Q: What does GGA-PBEsol give for O$_\text{N}$ in Co$_{2}$BaN$_{2}$ in I4/mcm, no. 140 (1 of 12 replaced)?
A: The ΔE$_{sub}$ is -1.18 eV.

Q: What does GGA-PBEsol give for In$_\text{Zn}$ (next to 8 Ca) in Zn$_{5}$AuCa$_{6}$ in C2/m, no. 12 (1 of 15 replaced)?
A: The unit cell dimension a is 5.117 Å, the unit-cell parameter b is 15.36 Å, the c is 7.214 Å, the average nearest-neighbor distance at the 8-coordinate dopant site is 3.193 Å and the ΔV$_{atom}$/V$_{atom}$ is 0.930 %.

Q: What does HSE give for neutral V$_\text{Ni}$ (site 4 of 4) in Ni$_{8}$Zr$_{3}$Mg in Cm, no. 8 (36-atom supercell, elemental reference states) (remark: doubtful: it includes the strain energy of another functional's geometry)?
A: The energy of formation is 2.15 eV.

Q: What does vdW-DF3-opt2 give for a (1 1 0)-oriented NiRu$_{2}$Sc$_{3}$ surface in P4/mmm, no. 123 (4.5 Å thick layer)?
A: The electronic DOS in a window of about ±0.2 eV centered on the Fermi energy is 0.768 states/eV per atom.

Task: estimate the BEEF-vdW result for a (0 0 1)-oriented BiAuAs surface in P2$_{1}$3, no. 198 (9.8 Å thick layer).
Answer: electronic DOS in a window of about ±0.2 eV centered on the Fermi energy 0.327 states/eV per atom

Task: estimate the PBE0 result for Hg$_\text{Ga}$ in GaMg$_{2}$PN$_{4}$ in Pmn2$_{1}$, no. 31 (1 of 4 replaced).
Answer: calculated largest E$_{g}$ near the Fermi energy 2.245 eV, net spin magnetisation per cell 1 μ_B and highest spin magnetic moment among all atomic sites 0.458 μ_B

Task: estimate the r²SCAN result for a neutral Cu vacancy (9-fold site) in La3Cu4Zn7 in C2/m (28-atom cell, from the pure elements).
Answer: energy of formation 0.62 eV

Q: What does HSE give for the (101) surface of GdNbO4 in I41/a (4.7 Å film)?
A: The E$_{vac}$ − E$_{VBM}$ is 6.08 eV.

Task: estimate the GGA-PBEsol result for WPt3CuAg in I4/mmm.
Answer: optical reflectivity at a wavelength of 589 nm 58.69 %, refractive index n (λ = 589 nm) 3.197, absorption index k at 589 nm 3.653, refractive index n (λ = 193 nm) 1.464 and absorption index k at 193 nm 1.875

Q: What does r²SCAN+D3(BJ) give for Mn$_\text{Ag}$ in AgNCO in P2$_{1}$/m, no. 11 (1 of 8 replaced)?
A: The net spin magnetisation per cell is 4 μ_B and the highest spin magnetic moment among all atomic sites is 3.631 μ_B.

Task: estimate the HSE result for a (10$\bar{1}$0)-oriented Mo$_{2}$C surface in P$\bar{3}$1m, no. 162 (13.5 Å thick layer) (remark: doubtful: it includes the strain energy of another functional's geometry).
Answer: surface energy per unit area 3.34 J m⁻²

Q: What does r²SCAN give for a (11$\bar{2}$0)-oriented RhFrF$_{6}$ surface in R$\bar{3}$, no. 148 (8.0 Å thick layer)?
A: The electron affinity (EA) is 7.36 eV.

Q: What does rVV10 give for Ag$_\text{Pb}$ in galena (PbS) (1 of 16 replaced) (remark: doubtful)?
A: The ΔE$_{sub}$ is 1.48 eV.

Task: estimate the HSE result for Cu$_\text{Ir}$ (site 3 of 3) in Ir$_{5}$Ca$_{2}$B$_{4}$ in Fmmm, no. 69 (1 of 15 replaced).
Answer: electronic DOS in a window of about ±0.4 eV centered on the Fermi energy 0.135 states/eV per atom

Q: What does PBEsol+DMFT give for PtFe$_{4}$Hf in F$\bar{4}$3m, no. 216?
A: The largest long-lived d-shell local moment in the paramagnetic state is 1.589 μ_B and the highest instantaneous on-site magnetic moment of the d electrons is 2.268 μ_B.

Q: What does MACE-MPA-0 (machine-learned potential) give for WFePt2 in I4/mmm?
A: The ΔE$_{f}$ is -0.23 eV atom⁻¹.

Q: What does r²SCAN+D3(BJ) give for Mg$_\text{Ge}$ in Zr$_{3}$GeO$_{8}$ in I$\bar{4}$2m, no. 121 (1 of 4 replaced)?
A: The calculated largest E$_{g}$ near the Fermi energy is 4.505 eV and the calculated E$_{LUMO}$ − E$_{HOMO}$ is 0.000 eV.

Q: What does GGA-PBEsol give for Zr4Ta3Nb4VN4 in I4mm?
A: The ΔE$_{f}$ is -0.93 eV atom⁻¹.

Task: estimate the r²SCAN result for a (100) film of HfGe2 (about 8 Å thick, with Sn for the outermost Ge).
Answer: WF 4.48 eV

Q: What does HSE give for neutral Al$_\text{Sb}$ in ordered In$_{0.5}$Al$_{0.5}$As$_{0.5}$Sb$_{0.5}$ in P3m1, no. 156 (36-atom host supercell) (remark: doubtful)?
A: The net spin magnetisation per cell is 0.500 μ_B and the highest spin magnetic moment among all atomic sites is 0.096 μ_B.

Task: estimate the MS1 result for P$_\text{C}$ in In$_{2}$Y$_{6}$C in Fm$\bar{3}$m, no. 225 (1 of 4 replaced) (remark: doubtful: it includes the strain energy of another functional's geometry).
Answer: ΔE$_{sub}$ -0.66 eV

Q: What does GGA-PBEsol give for SnV$_{3}$O$_{8}$ in P1, no. 1 (remark: doubtful: it relaxed to a cell whose proportions differ from the given one's by over 8%)?
A: The electronic DOS in a window of about ±0.4 eV centered on the Fermi energy is 0.392 states/eV per atom, the degree of spin polarisation around E$_{F}$ is 82.42 % and the highest spin magnetic moment among all atomic sites is 0.949 μ_B.

Q: What does HSE give for a (1 0 0)-oriented Cu$_{2}$CoZr surface in I4/mmm, no. 139 (5.4 Å thick layer)?
A: The electronic DOS in a window of about ±0.2 eV centered on the Fermi energy is 0.307 states/eV per atom, the degree of spin polarisation around E$_{F}$ is -29.41 % and the highest spin magnetic moment among all atomic sites is 1.920 μ_B.

Q: What does r²SCAN+D3(BJ) give for a 2D sheet of ScTeI in P3m1, no. 156 (4 ML) (remark: doubtful)?
A: The WF is 3.62 eV.